DFT results

r²SCAN run on Ga2TeSe (P4mm) finished: product of resistivity and electron mean free path in the ab plane = 9.402 10⁻¹⁶ Ω m², c-axis resistivity scaling figure of merit (ρ0λ) = 115.7 10⁻¹⁶ Ω m²
r²SCAN run on Y2PtAg (P4/mmm, no. 123) finished: product of resistivity and electron mean free path in the ab plane = 9.499 10⁻¹⁶ Ω m², c-axis resistivity scaling figure of merit (ρ0λ) = 10.11 10⁻¹⁶ Ω m²
PBEsol run on TiNi2P2 (I4/mmm) finished: product of resistivity and electron mean free path in the ab plane = 17.98 10⁻¹⁶ Ω m², c-axis resistivity scaling figure of merit (ρ0λ) = 21.14 10⁻¹⁶ Ω m², Poisson's ratio (Voigt–Reuss–Hill average) = 0.392, isotropic aggregate VP = 6.387 km/s, aggregate shear-wave velocity VS = 2.690 km/s, Debye temperature from elastic constants = 395.7 K
BEEF-vdW run on SrZn2 (P6/mmm, no. 191) finished: product of resistivity and electron mean free path in the ab plane = 10.38 10⁻¹⁶ Ω m², c-axis resistivity scaling figure of merit (ρ0λ) = 12.72 10⁻¹⁶ Ω m²
r²SCAN run on HfRh2Pd (P4/mmm, no. 123) finished: product of resistivity and electron mean free path in the ab plane = 7.968 10⁻¹⁶ Ω m², c-axis resistivity scaling figure of merit (ρ0λ) = 9.233 10⁻¹⁶ Ω m²
PBEsol run on SrPtGa2Si (I4mm, no. 107) finished: product of resistivity and electron mean free path in the ab plane = 12.22 10⁻¹⁶ Ω m², c-axis resistivity scaling figure of merit (ρ0λ) = 14.35 10⁻¹⁶ Ω m², Poisson's ratio (Voigt–Reuss–Hill average) = 0.327, isotropic aggregate VP = 4.128 km/s, aggregate shear-wave velocity VS = 2.092 km/s, Debye temperature from elastic constants = 259.8 K
r2SCAN+rVV10 run on HfAuAl (P-6m2, no. 187) finished: product of resistivity and electron mean free path in the ab plane = 16.19 10⁻¹⁶ Ω m², c-axis resistivity scaling figure of merit (ρ0λ) = 10.46 10⁻¹⁶ Ω m²
r²SCAN run on NiAs-type titanium arsenide (P63/mmc, no. 194), at 8 GPa finished: product of resistivity and electron mean free path in the ab plane = 16.37 10⁻¹⁶ Ω m², c-axis resistivity scaling figure of merit (ρ0λ) = 8.802 10⁻¹⁶ Ω m²
PBEsol run on BaMgCu (P4/nmm, no. 129) finished: product of resistivity and electron mean free path in the ab plane = 12.47 10⁻¹⁶ Ω m², c-axis resistivity scaling figure of merit (ρ0λ) = 20.99 10⁻¹⁶ Ω m², Poisson's ratio (Voigt–Reuss–Hill average) = 0.261, isotropic aggregate VP = 2.760 km/s, aggregate shear-wave velocity VS = 1.571 km/s, Debye temperature from elastic constants = 170.6 K
r²SCAN run on MoPd2 (I4/mmm, no. 139) finished: product of resistivity and electron mean free path in the ab plane = 19.54 10⁻¹⁶ Ω m², c-axis resistivity scaling figure of merit (ρ0λ) = 14.35 10⁻¹⁶ Ω m²
r2SCAN+rVV10 run on Ni2CuSn (I-4m2) finished: product of resistivity and electron mean free path in the ab plane = 7.647 10⁻¹⁶ Ω m², c-axis resistivity scaling figure of merit (ρ0λ) = 6.914 10⁻¹⁶ Ω m²
PBEsol run on BaPdInSn2 (I4mm, no. 107) finished: product of resistivity and electron mean free path in the ab plane = 24.44 10⁻¹⁶ Ω m², c-axis resistivity scaling figure of merit (ρ0λ) = 21.01 10⁻¹⁶ Ω m², Poisson's ratio (Voigt–Reuss–Hill average) = 0.312, isotropic aggregate VP = 3.598 km/s, aggregate shear-wave velocity VS = 1.881 km/s, Debye temperature from elastic constants = 210.4 K
PBEsol run on Hf4Mo (R-3m, no. 166) finished: product of resistivity and electron mean free path in the ab plane = 14.49 10⁻¹⁶ Ω m², c-axis resistivity scaling figure of merit (ρ0λ) = 13.40 10⁻¹⁶ Ω m², Poisson's ratio (Voigt–Reuss–Hill average) = 0.327, isotropic aggregate VP = 3.812 km/s, aggregate shear-wave velocity VS = 1.935 km/s, Debye temperature from elastic constants = 237.9 K
PBEsol run on fcc copper, uniaxial [001] strain of +2%, laterally clamped finished: product of resistivity and electron mean free path in the ab plane = 6.612 10⁻¹⁶ Ω m², c-axis resistivity scaling figure of merit (ρ0λ) = 6.564 10⁻¹⁶ Ω m², E_strain = 2.759 meV/atom, applied uniaxial stress (σ > 0 for tension) = 3.876 GPa
PBEsol run on Hf3AgCu2 (P4/mmm, no. 123) finished: product of resistivity and electron mean free path in the ab plane = 7.951 10⁻¹⁶ Ω m², c-axis resistivity scaling figure of merit (ρ0λ) = 21.93 10⁻¹⁶ Ω m², Poisson's ratio (Voigt–Reuss–Hill average) = 0.424
PBEsol run on Pt2CuAl (P4/mmm, no. 123) finished: product of resistivity and electron mean free path in the ab plane = 24.06 10⁻¹⁶ Ω m², c-axis resistivity scaling figure of merit (ρ0λ) = 16.57 10⁻¹⁶ Ω m²
r²SCAN run on V2CGe (R3m, no. 160) finished: product of resistivity and electron mean free path in the ab plane = 11.48 10⁻¹⁶ Ω m², c-axis resistivity scaling figure of merit (ρ0λ) = 16.06 10⁻¹⁶ Ω m², structural energy difference relative to the P63/mmc form = 34.21 meV/atom
PBEsol run on BaRuNiGe2 (I-4m2, no. 119) finished: product of resistivity and electron mean free path in the ab plane = 31.57 10⁻¹⁶ Ω m², c-axis resistivity scaling figure of merit (ρ0λ) = 19.74 10⁻¹⁶ Ω m², Poisson's ratio (Voigt–Reuss–Hill average) = 0.260, isotropic aggregate VP = 4.139 km/s, aggregate shear-wave velocity VS = 2.357 km/s, Debye temperature from elastic constants = 287.6 K
r²SCAN run on ScPt2Ga (I-4m2, no. 119) finished: product of resistivity and electron mean free path in the ab plane = 12.86 10⁻¹⁶ Ω m², c-axis resistivity scaling figure of merit (ρ0λ) = 18.42 10⁻¹⁶ Ω m²
r²SCAN run on Ta2WMo (P4mm, no. 99) finished: product of resistivity and electron mean free path in the ab plane = 7.080 10⁻¹⁶ Ω m², c-axis resistivity scaling figure of merit (ρ0λ) = 8.330 10⁻¹⁶ Ω m²
SOGGA run on NbWAl (I4mm), on the lattice of VWAl finished: product of resistivity and electron mean free path in the ab plane = 14.24 10⁻¹⁶ Ω m², c-axis resistivity scaling figure of merit (ρ0λ) = 10.74 10⁻¹⁶ Ω m²
PBEsol run on BaCuGe2 (R-3m, no. 166) finished: product of resistivity and electron mean free path in the ab plane = 18.06 10⁻¹⁶ Ω m², c-axis resistivity scaling figure of merit (ρ0λ) = 25.82 10⁻¹⁶ Ω m², Poisson's ratio (Voigt–Reuss–Hill average) = 0.288, isotropic aggregate VP = 3.991 km/s, aggregate shear-wave velocity VS = 2.179 km/s, Debye temperature from elastic constants = 257.4 K
PBEsol run on Sc2AgGa3 (P3m1) finished: product of resistivity and electron mean free path in the ab plane = 24.76 10⁻¹⁶ Ω m², c-axis resistivity scaling figure of merit (ρ0λ) = 57.35 10⁻¹⁶ Ω m², Poisson's ratio (Voigt–Reuss–Hill average) = 0.247, isotropic aggregate VP = 5.105 km/s, aggregate shear-wave velocity VS = 2.957 km/s, Debye temperature from elastic constants = 373.6 K
BEEF-vdW run on Ni2CuIn (I-4m2) finished: product of resistivity and electron mean free path in the ab plane = 9.731 10⁻¹⁶ Ω m², c-axis resistivity scaling figure of merit (ρ0λ) = 7.351 10⁻¹⁶ Ω m²